Computed values

Formula, Space group, Functional, Result
CaNi2GeN, Cmcm, r²SCAN, "electrons per atom (filled shells, N 2p) 4.5; band centre from the Fermi level (filled shells, N 2p) -3.94 eV"
La2InSe, Cmcm, r2SCAN+rVV10, plasma frequency 2.61 eV; rms Fermi velocity 3.56 ×10⁵ m/s; resistivity times mean free path 27.7 ×10⁻¹⁶ Ω m²; lowest plasma frequency 2.02 eV; highest plasma frequency 3.35 eV; resistivity times mean free path along best axis 18.0 ×10⁻¹⁶ Ω m²